First-principles data

1. defect complex of an oxygen vacancy and an added hydrogen atom near the a-La2O3/a-SiO2 heterointerface, at a depth of 1.8 Å in amorphous La2O3 from interface 1: r²SCAN (remark: one site in one model; a metastable level in HSE06; the passivant doesn't stay bonded at the defect; a nearby site is lower; a lower state of another sort isn't counted; includes a wider rearrangement of the stack; an unsure charge correction; the same calculation in HSE06 missed its lab check) transition level above valence band of amorphous La2O3 (+2/+1) 1.27 eV